Simulation summary

When an extra Ag atom in amorphous Si4O5N2 (charge +1, mean over cells) is calculated with RPA on r²SCAN's orbitals (remark: not checked against measurements; a learned potential made the glass; from 1 of 2 cells), the Δ(migration barrier) vs r2SCAN, 10 Å from the lowest-energy site is -0.02 eV.